Simulation summary

r²SCAN predicts that trigonal YHgTl in #164 has an electric field gradient Vzz at Hg of 28.5 ×10²¹ V/m², a Hg-site field-gradient asymmetry parameter of 0.00, a modulus of the mercury nuclear quadrupole coupling e²Qq/h of 267 MHz and a highest Hg NQR frequency of 134 MHz.
r2SCAN+rVV10 gives Ag2HgSnSe3S in Cm an electric field gradient Vzz at Hg of 14.5 ×10²¹ V/m², a Hg-site field-gradient asymmetry parameter of 0.39, a modulus of the mercury nuclear quadrupole coupling e²Qq/h of 136 MHz and a highest Hg NQR frequency of 69.5 MHz.
r2SCAN+SOC predicts that negative charge carriers (e⁻) in trigonal SiC in #156 has a Seebeck coefficient (1e+20 cm⁻³ doping, 300 K) of -112 μV K⁻¹.
r²SCAN gives TaPt3Zn2 in P4/mmm an electric field gradient Vzz at Ta of 0.67 ×10²¹ V/m², a modulus of the tantalum nuclear quadrupole coupling e²Qq/h of 51.0 MHz and a highest Ta NQR frequency of 10.9 MHz.
r2SCAN+rVV10 shifted to the HSE06 gap predicts that triclinic C24H26N4O4 in #2 has a νd of 9.4.
r²SCAN predicts that monoclinic MgSeO3·2H2O in #14 (T/K = 300) has a lattice thermal conductivity along the a axis of 3.5 W/(m K) and a lattice part of the thermal conductivity along c of 2.8 W/(m K).
r²SCAN gives tetragonal Sr2Zn3Ga5 in #115 an elastic shear modulus of 27.1 GPa and a universal elastic anisotropy index of 0.25.
HSE06+SOC predicts that monoclinic BaPd2S4 in #11 has an intrinsic electrical conductivity in the most conductive direction divided by the relaxation time at 900 K of 0.00026 ×10¹⁸ per Ω m s, a σ2/τ (undoped, 900 K) of 0.00012 ×10¹⁸ per Ω m s and an electrical conductivity divided by relaxation time (undoped, third-best conducting axis, 900 K) of 0.00010 ×10¹⁸ per Ω m s.
HSE06+SOC gives hole-type charge carriers in monoclinic Ca4LuO(BO3)3 in #8 a Seebeck coefficient (1e+18 cm⁻³ doping, 300 K) of 703 μV K⁻¹, a Seebeck coefficient (1e+19 cm⁻³ doping, 300 K) of 505 μV K⁻¹, a Seebeck coefficient (1e+20 cm⁻³ doping, 300 K) of 309 μV K⁻¹ and a Seebeck coefficient (1e+21 cm⁻³ doping, 300 K) of 127 μV K⁻¹.
HSE06 gives F at the Se position in cubic RhPSe in #198 (remark: further charges may be stable) a (+1/0) thermodynamic transition level above the valence band edge of 1.66 eV and a (+1/0) thermodynamic transition level below the conduction band edge of 0.19 eV.
r²SCAN gives monoclinic Fe2PdO in #8 a net spin moment of 0.00 Bohr magnetons per atom.
r²SCAN gives Hf2Au2Al in Cmmm a modulus of the gold nuclear quadrupole coupling e²Qq/h of 484 MHz and a highest Au NQR frequency of 245 MHz.
r²SCAN gives orthorhombic NaHF2 in #58 (T/K = 300) a grain-interior phonon thermal conductivity parallel to a at 100 nm grain size of 3.5 W/(m K).
r2SCAN+SOC gives VCrGe in Pnma a m_orb(Cr) for M ∥ a of -0.008 μ_B and a Cr orbital moment for magnetization along the b axis of -0.011 μ_B.
r²SCAN gives monoclinic Ru3Rh2Pt in #12 an electric field gradient Vzz at Pt of 2.68 ×10²¹ V/m² and a Pt-site field-gradient asymmetry parameter of 0.37.
r²SCAN gives tetragonal Ba5Ag2Sn in #140 a density of states at the Fermi level of 0.70 per eV per atom and a Sommerfeld constant without mass enhancement of 13.20 mJ/(mol K²).
GW (G0W0 from r2SCAN) gives wurtz-stannite Cu2CdSiSe4 a calculated E_gap of 1.61 eV.
r2SCAN with HSE06 band edges gives an O interstitial in ferroelectric orthorhombic HfO2 (under the most favorable growth conditions for the defect) an energy of formation for net charge -1 with the electron chemical potential at the VBM of 5.36 eV.
r²SCAN predicts that tetragonal SrAuZnGe2 in #119 has an electric field gradient Vzz at Au of -9.36 ×10²¹ V/m², an Au-site field-gradient asymmetry parameter of 0.00, a modulus of the gold nuclear quadrupole coupling e²Qq/h of 124 MHz and a highest Au NQR frequency of 61.9 MHz.
r2SCAN+rVV10 predicts that orthorhombic CoFeS2 in #39 has a root-mean-square displacement of Co along one axis at 298 K of 0.108 Å, a root-mean-square displacement of Fe along one axis at 298 K of 0.100 Å and a root-mean-square displacement of S along one axis at 298 K of 0.104 Å.
r²SCAN gives orthorhombic La3Co in #62 a Co-site field-gradient asymmetry parameter of 0.17.
r2SCAN with HSE06 band edges predicts that a Cu interstitial defect in ReO3-type ScF3 has a number of unpaired electrons (q = +3) of 2.
r2SCAN with HSE06 band edges gives Nb at the Hf position in triclinic Hf3ZrO8 in #1 (1a site at (0, 0.5, 0.44)) a ZPL energy for hole capture by the 0 charge state of 3.96 eV and a classical hole capture barrier (q = 0) of 2.65 eV.
r2SCAN+SOC predicts that orthorhombic Mn3PdAl4 in #47 has a magnetocrystalline anisotropy constant of 0.023 MJ/m³ and a MAE of 0.0053 meV per magnetic atom.